Simulation summary

Q: What does PET-MAD (a learned potential) give for atomic oxygen on the Tc monolayer supported on Pt(111)?
A: The O adsorption energy at 1/4 ML coverage is -4.84 eV, the differential O adsorption energy from 1/4 to 1/2 ML is -4.43 eV, the adsorption energy E_ads of the O added between 1/2 and 1 ML is -3.85 eV and the frequency of the oxygen vibration normal to the surface at 1/4 ML coverage is 497 cm-1.

Q: What does HSE06 (our DFT code) give for an oxygen adlayer on Ag(111)?
A: The O adsorption energy at 1/4 ML coverage is 0.204 eV, the differential O adsorption energy from 1/4 to 1/2 ML is 1.16 eV, the adsorption energy E_ads of the O added between 1/2 and 1 ML is 2.28 eV and the work function change at 1/4 ML is 1.4 eV.

Q: What does PET-MAD (a learned potential) give for a Σ11(332) grain boundary in Cu with C in hole 1?
A: The segregation energy normalised per defect is -0.42 eV, the EGB is 0.544 J/m^2 and the grain boundary excess volume is 0.313 angstrom.

Q: What does r²SCAN (VASP, relaxed) give for the S-for-Ge substitution at plane 1, site 2 (2 Ge + 2 Si coordination) in a-Ti0.50(Si,Ge)0.50-on-Si0.5Ge0.5 contact sample 7?
A: The energy change on segregation from the bulk is -0.834 eV, the ΦBn shift is -0.423 eV and the volume increase due to the dopant is 2.77 Å³.

Q: What does PET-MAD (a learned potential) give for a Σ5(210) GB in Cu with S substituted at the expanded site (2× supercell)?
A: The segregation energy normalised per defect is -0.904 eV, the EGB is 0.464 J/m^2 and the grain boundary excess volume is 0.807 angstrom.

Q: What does PET-MAD (a learned potential) give for Sb migration along the Si⁰-Si¹⁺-O path at the Si(111)/SiO2 interface (model A, entry 40: Si-Si bond length 2.33 Å, Si-O-Si bond angle 140°) under +3.6% strain?
A: The reaction energy ΔE for the diffusion step is 0.167 eV and the migration energy is 0.571 eV.

Task: estimate the a tunnelling model on r²SCAN (VASP, unrelaxed) result for sample 14 of Si0.5Ge0.5 contacted by amorphous Ti0.50(Si,Ge)0.50 with the Si atom at site 1 of plane 4 (adjacent to 2 Ge and 2 Si) replaced by Se.
Answer: log₁₀[ρc/(Ω cm²)] -9.47

Task: estimate the kinetic Monte Carlo on BEEF-vdW (Quantum ESPRESSO, hop ceiling: 5) result for oxygen adsorbed on Ru(0001) after dosing 15 L O2 at 400 K.
Answer: oxygen coverage 0.67 ML

Q: What does HSE06 (VASP, on relaxed structures) give for the B hop (q = +1) along Si³⁺-O-Si³⁺ bridge 21 in model E of the SiO2/Si(110) interface (∠Si-O-Si = 139°)?
A: The reaction energy ΔE for the diffusion step is -0.154 eV and the migration energy is 1.56 eV.

Task: estimate the PET-MAD (a learned potential, unrelaxed) result for Si-site Sn at the junction of amorphous Ti0.50Si0.50 with Si (sample no. 11, layer 1, site no. 1, local environment: 3 Ti, 3 Si).
Answer: energy change on segregation from the bulk -0.489 eV

Task: estimate the PET-MAD (a learned potential, unrelaxed) result for As for Ge in the film (site 6, with 4 Ti and 3 Ge as neighbours) at a contact of amorphous Ti0.50Ge0.50 on Ge, sample 2.
Answer: energy change on segregation from the bulk -0.835 eV

Task: estimate the PET-MAD (a learned potential, unrelaxed) result for As for Si in plane 2 (site 4, with 2 Ti and 3 Si as neighbours) at a contact of amorphous Ti0.50Si0.50 on Si, sample 23.
Answer: energy change on segregation from the bulk -0.438 eV

Task: estimate the PET-MAD (a learned potential) result for O on Os–Ir–Os(0001) under +4% strain.
Answer: O adsorption energy at 1/4 ML coverage -4.22 eV, differential O adsorption energy from 1/4 to 1/2 ML -3.42 eV, adsorption energy E_ads of the O added between 1/2 and 1 ML -2.81 eV and frequency of the oxygen vibration normal to the surface at 1/4 ML coverage 479 cm-1

Q: What does PET-MAD (a learned potential) give for a Σ9(221) GB in copper containing a monovacancy at the large-volume site?
A: The segregation energy normalised per defect is -1.14 eV and the grain boundary excess volume is 0.326 angstrom.

Task: estimate the HSE06 + SOC result for Sb for Si in plane 1 (site 1, with 4 Si as neighbours) at a contact of amorphous Pt0.50Si0.50 on Si, sample 1.
Answer: energy change on segregation from the bulk -1.08 eV and ΦBn shift -0.355 eV

Q: What does PET-MAD (a learned potential) give for O hopping along Si²⁺-NH(for O)-Si²⁺ at a Si(001)/SiO2 interface, model A (across 10: Si-O-Si 139°)?
A: The form. energy w.r.t. the atom in c-Si is 2.84 eV and the migration energy is 0.967 eV.

Q: What does a tunnelling model on r²SCAN (our DFT code, unrelaxed) give for B for Si in plane 3 (site 1, with 4 Si as neighbours) at a contact of amorphous Ti0.50Si0.50 on Si, sample 25?
A: The log₁₀[ρc/(Ω cm²)] is -9.22.

Task: estimate the r2SCAN result for a Σ = 19 (331) boundary in rhodium with sulfur occupying interstice 1 and nitrogen substituting for the large-volume boundary atom.
Answer: segregation energy normalised per defect -0.972 eV, EGB -0.715 J/m^2, grain boundary excess volume 1.60 angstrom and specific resistance 0.6889 fΩ m²

Task: estimate the BEEF-vdW (Quantum ESPRESSO) result for O2 on O(1/4 ML)/Zn(1 ML)/Os(0001) (remark: may be unconverged).
Answer: surface work function φ prior to O2 adsorption 5.52 eV

Q: What does BEEF-vdW (VASP) give for O/Rh(1 ML)/Ru(0001) (30 L O2 dosed at 400 K)?
A: The E_ads of the last O atoms is -1.59 eV and the mean Ead of atomic oxygen is -1.65 eV.

Q: What does the mean of r²SCAN and BEEF-vdW give for O/Pt(1 ML)/Ir(111) (1000 L O2 dosed at 250 K)?
A: The E_ads of the last O atoms is -0.636 eV and the mean Ead of atomic oxygen is -0.567 eV.

Task: estimate the the mean of r²SCAN and BEEF-vdW result for O/Rh(1 ML)/Pt(111) (1000 L O2 dosed at 250 K).
Answer: E_ads of the last O atoms -1.60 eV and mean Ead of atomic oxygen -2.06 eV

Task: estimate the LDA (SIESTA, unrelaxed, basis: double-ζ polarised) result for a Σ9(221) grain boundary in Mo, second form.
Answer: specific resistance 0.8849 fΩ m²

Q: What does PET-MAD (a learned potential) give for the Si⁰–Si²⁺–O diffusion pathway for arsenic at the interface between (111) silicon and SiO2 (model A, entry 8: Si–Si = 2.41 Å, Si–O–Si = 130°)?
A: The form. energy w.r.t. the atom in c-Si is 1.97 eV and the reaction energy ΔE for the diffusion step is 1.54 eV.